Crystal & Symmetry & System & Theory & Remark & Result \\
\hline
alpha-quartz SiO2 & P3221 & Ge on Si's site next to interstitial Cu, charge +1, atom: Ge with 4 O at 1.71 to 1.79 Å, part of the defect & r²SCAN ΔSCF & such values missed their lab check & ΔEB(Ge 2p) relative to Ge_Si (q = 0) 1.18 eV; initial-state Ge 2p binding-energy shift with respect to the Ge_Si defect with charge 0 1.27 eV; final-state screening term in ΔEB(Ge 2p) relative to Ge_Si(q = 0) -0.09 eV \\
non-crystalline Si3N4 with surface concentrations [NH2] = 4.3 nm⁻² and [NH] = 4.3 nm⁻² & - & etch step (*N)2(*NH)Si(NH2) + HF(g) + NH3(g) → (*N)2(*NH)SiF + NH3(g) + NH3(g) (HF replacing NH2, with NH3 as the proton's relay), reaction site: Si, initial bonds to N: 1.71, 1.71, 1.81 and 1.85 Å, bond broken: 1.71 Å, cell area: 1.16 nm² & RPBE//r²SCAN+rVV10 & r2SCAN+rVV10 missed its lab check on barriers; a proton is already shared or passed in the adsorbed state; its edge-sharing tetrahedra may be unusually reactive; one patch of a glass that a learned potential made; one site of one small amorphous model; the surface is metastable, as it has a lower form & ΔE‡ relative to the adsorbed reactants 1.24 eV \\
restructured fluorinated hexagonal-La2O3(0001) slab with F, after HF adsorption at 1.7 per nm² & - & 1.20 nm² surface cell & r²SCAN+rVV10 & a rebuilt layer, which a real surface needn't reach & mean Bader charge per added hydrogen atom bonded to 1 O 0.56 e; mean H-O bond distance for added H coordinated to 1 O 0.963 Å \\
the aqueous cleavage of the Al-N bond of Al(OH)F(H2O)-NHAl(OH)2(H2O) (a cluster model of AlN) by HF & - & 3 further explicit waters, etchant at 1 mol/L, a path on which the metal first binds the new group & LC-ωPBE-D3(BJ)/SMD//B3LYP-D4 & this method missed its lab check; includes the metal's uptake of water; the metal may hold too few waters; forms with a further bridge, which can be much lower, were left out & ΔG of the reactant complex vs. separated reactants (25 °C) -29.7 kJ mol⁻¹; Gibbs free energy of the first transition state (Al-F bond formation) relative to the separated reactants at 25 °C 7.7 kJ mol⁻¹; ΔG(INT) relative to isolated reactants (bond unbroken, new metal-bound group other than H₂O, T = 25 °C) -53.2 kJ mol⁻¹; ΔG of TS2 vs. separated reactants (Al–N cleavage, 25 °C) 7.9 kJ mol⁻¹; ΔG of the product complex vs. separated reactants (25 °C) -84.8 kJ mol⁻¹ \\
α-GaN & - & N_i-B_Ga associate, charge 0, Cs symmetry, local vibrational mode: the 7th highest of 10, in a phonon gap & DFT-r2SCAN & - & polar angle θ of the displacement relative to c (defect N) 43 ° \\
amorphous indium gallium zinc oxide with an atomic ratio of In:Ga:Zn = 1:4:1 & - & O atom (of a hydroxyl; neighbours Ga at 2.01 Å (which has 5 O), Ga at 2.12 Å (6 O), In at 2.26 Å (5 O); H at 0.989 Å; 0.99 Å from the defect) at interstitial H (charge +1; as a hydroxyl; nearest metals Ga at 2.4 Å, Ga at 2.5 Å, Ga at 2.6 Å, Ga at 2.6 Å and In at 2.7 Å), spectral broadening 1 eV, measured ZnO peak used as the energy calibration standard & r²SCAN with half a core hole & such values missed their lab check; a learned potential made the glass & O K-edge onset energy (σ = 0.25 Mb) 533.89 eV; E_centroid (O K-edge XAS, 528–548 eV) 540.46 eV; O K-edge XANES peak energy (peak 1 of 3) 537.7 eV; photon energy of O K-edge absorption peak 2 of 3 541.1 eV; hν at O K-edge XAS peak 3 of 3 543.1 eV \\
surface obtained by adding 15.2 F atoms per nm² to bare Mo(100) & - & recoil ejection of MoF3 from the surface, kick along the outward normal to the group MoF3 as a whole with ligands that it shared with its neighbours, which has 9 Mo-Mo and 3 F-Mo bonds to the surface and whose Mo lies 1.35 Å below the highest atom, 0.79 nm² cell at 0 K & PBEsol on r²SCAN geometries & the same calculation in r2SCAN missed its lab check on differences between elements' cohesive energies & ΔE for removal of neutral MoF3 to infinity (all atoms frozen) 9.49 eV \\
Zr2Al2O7 glass & - & reaction Zr-O + H2 → Zr-H + H-O of one molecule with one Zr-O bond, one scissile bond of 2.23 Å selected for a low-lying transition state, with 7 O around the target Zr and 3 Zr around the leaving O, whose other bonds are at 87° and 146° to it & r²SCAN+rVV10 & a learned potential made the glass; other bonds change too & zero-point correction ΔE_ZPE for the intact molecule adjacent to the bond before reaction (vs. isolated molecule and pristine glass) 0.20 eV; zero-point vibrational energy (ZPVE) correction to the saddle-point energy relative to the free molecule and the gas-free glass 0.13 eV; ΔZPE of reaction (vs. free molecule + bare glass) 0.24 eV \\
bare CoSi2(111), ending in a Si-Co-Si trilayer & - & ordered monolayer of the amine C12H27N (R-NH2 → RNH2*, R = dodecyl), 5.47 molecules per nm², 2 per cell & rev-vdW-DF2 & this kind of calculation missed its lab check; not every molecule is bonded to the surface & adlayer thickness from the outermost atom of the uncoated surface to that of the adsorbates, disregarding hydrogen 14.7 Å \\
Ta4N3 & I4/mmm, no. 139 & point defect Li_i, vacancy-ordered rock-salt structure & PBEsol on r²SCAN geometries & not checked against measurements & heat of solution of Li from bulk lithium 3.70 eV \\
Si-substituted Pca2₁ Hf0.75Zr0.25O2, 3.12% of cation sites & - & zero pressure, single Hf23Zr8SiO64 SQS realization, uniform (no nucleation or domain walls) switching via Pbcm with through-plane O displacement past the cations & DFT-r2SCAN & not checked against measurements & energy barrier for polarization reversal 181.8 meV per formula unit; end-point energy difference of the switching path (final minus initial) at fixed dopant arrangement -1.4 meV per formula unit; ½ΔP on switching, c-axis component 74.9 μC/cm2 \\
near-interface Ge2O≡Ge• center with added H in GeO2/Ge(001) & - & 0.8 Å from interface 1 on the Ge side & DFT-r2SCAN & one site in one model; a lower structure may be missing; not checked against measurements & binding energy Eb (> 0 if bound) with respect to the H interstitial 6.3 Å deep in Ge, for EF at the Ge VBM 2.02 eV; hydrogen binding energy relative to its interstitial position 6.3 Å into the germanium (Fermi energy at the centre of the Ge band gap, positive if favourable) 2.07 eV; binding energy with respect to the hydrogen interstitial 6.3 Å deep in the germanium (positive when bound) for a Fermi level at the germanium conduction band edge 1.87 eV \\
monoclinic As2Se3 & P21/c, no. 14 & point defect Ba_As, 3-fold Se-coordinated 4e site, d_avg = 2.42 Å, growth conditions minimizing the formation energy, μ_Ba = -5.14 eV and μ_As = -0.34 eV with the elemental references set to zero & r²SCAN+rVV10 with HSE06 band edges & not checked against measurements & defect formation energy at the valence band maximum (q = +1) 0.77 eV; defect formation energy at the valence band maximum (q = 0) 1.89 eV; defect formation energy at the valence band maximum (q = -1) 2.45 eV; ΔHf (EF = E_VBM + Eg/2) 1.46 eV \\
a-Ga-Zn-O (cation ratio Ga:Zn = 1:1) & - & Ga atom (bonded to 4 O; 3.78 Å from the defect) at an O vacancy with one H 2.8 Å away (charge -1; as H on metal; the missing O was bonded to 2 Ga and 1 Zn; the metals nearest to the vacant site are Ga at 1.5 Å, Zn at 1.9 Å, Ga at 2.1 Å, Zn at 3.3 Å and Ga at 3.4 Å) & HSE06 on r²SCAN geometries & such values missed their lab check; a learned potential made the glass; metals trap two of the electrons & ⁷¹Ga quadrupolar coupling constant C_Q 13.3 MHz \\
gaseous InF2Cl & - & name: chlorodifluoroindium & binary-encounter-Bethe (BEB) theory on G0W0 levels//ωB97X-D3(BJ) & not checked against measurements & electron-impact TICS at 200 eV 8.09 Å²; electron-impact TICS at 500 eV 5.22 Å²; electron-impact TICS at 1000 eV 3.30 Å² \\
zinc-blende CdTe & F-43m & P on Te's site next to a vacancy of Te, in its lowest form at each charge & DFT-HSE06 & not checked against measurements & ΔEf (q = +1, EF = E_VBM) at a hydrostatic volume change ΔV/V0 = -1.5% 34 meV; ΔEf (q = +1, EF = E_VBM) at a hydrostatic volume change ΔV/V0 = +1.5% -40 meV; strain-induced change in formation energy of the defect in charge state +1 with the Fermi level at the valence band maximum, most favourable orientation, (001) biaxial strain of -2% 66 meV; strain-induced change in formation energy of the defect in charge state +1 with the Fermi level at the valence band maximum, most favourable orientation, (001) biaxial strain of +2% 30 meV; change in defect formation energy at -1% strain under uniaxial stress along [110] for charge state +1, most favorable orientation, Fermi level at the VBM 44 meV; change in defect formation energy at +1% strain under uniaxial stress along [110] for charge state +1, most favorable orientation, Fermi level at the VBM 6 meV \\
MoCl5 on Mo3Si(110) with Si termination and an Mo precoverage of 17.7 per nm² & - & surface cell area 1.35 nm² & rev-vdW-DF2 & this method missed its lab check on clean surfaces; an adsorbed state may be short-lived; it may split as it lands & adsorption energy, with more negative values meaning stronger binding -8.12 eV \\
a 6-atom Sn cluster on Si(111), with one CH3 on each top Si atom & - & lowest form found, unreacted with the surface & DFT-PBEsol & the same calculation in r2SCAN+rVV10 missed its lab check; the program warned about an electronic state & average energy per atom needed to remove all atoms of the cluster from the surface to vacuum as free atoms 2.93 eV \\
Fe_2/ML-MoSe2 (ML = monolayer) & - & non-reacted adsorption configuration & rev-vdW-DF2 & the same calculation in r2SCAN+rVV10 missed its lab check; rests on an intact structure that is metastable against reacting with the surface; the flat form isn't level & heaped or upright form energy, taken relative to the flat-lying form 0.04 eV \\
monoclinic HfO2 & - & Nb_Hf-N_O associate, net charge -1, electron spin 1/2, host O site with 4 bonds to Hf averaging 2.20 Å, symmetry close to C1 & r²SCAN on HSE06 geometries & - & total hafnium spin population 0.07 electrons; total nitrogen spin population 0.02 electrons; total niobium spin population 0.73 electrons; total oxygen spin population 0.18 electrons \\
bare Ru(0001) surface & - & ordered monolayer of the alcohol C10H5F17O (R-OH → RO* + ½ H2, R = 1H,1H,2H,2H-perfluorodecyl), areal density 3.17 nm⁻², 2-molecule supercell & rev-vdW-DF2 & this kind of calculation missed its lab check & adlayer thickness from the outermost atom of the uncoated surface to that of the adsorbates, disregarding hydrogen 13.0 Å \\
a 2-atom Sb cluster on 4H-SiC(0001), with one H on each top Si atom & - & lowest form found, unreacted with the surface & rev-vdW-DF2 & the same calculation in r2SCAN+rVV10 missed its lab check & average energy per atom needed to remove all atoms of the cluster from the surface to vacuum as free atoms 1.78 eV \\
germanium-silicon bond oxidation by an aqueous etchant of H2O2 plus HCl in the GeH(SiH3)(OH)-SiH3 cluster used to model SiGe & - & stepwise oxidation by 1 molar preassociated etchant with 3 added explicit waters & B3LYP-D4/C-PCM & this method missed its lab check; ωB97M-V's barriers for Ge and SiGe are far above those from measured etch rates & ΔG at 25 °C from the lower to the upper of the two points defining the ωB97M-V barrier 86.9 kJ mol⁻¹ \\
AlN(0001), with three F for every four top Al atoms & - & recoil ejection of AlF from the surface, kick along the outward normal to the group AlF as a whole, which has 3 Al-N bonds to the surface and whose Al lies 1.67 Å below the highest atom, 1.00 nm² cell at 0 K, one trajectory after a recoil of 13.59 eV & r²SCAN molecular dynamics & - & maximum slab-atom displacement d_max as the AlF clears the surface 1.28 Å \\